Computed values

formula & space group & system & functional & specific surface energy [J m-2] \\
\hline
Hf2RuPdAs2 & No. 122 & (100) facet & r²SCAN & 1.81 \\
Cd4TaNb3O14 & R-3m & (11-20) surface & r²SCAN & 1.85 \\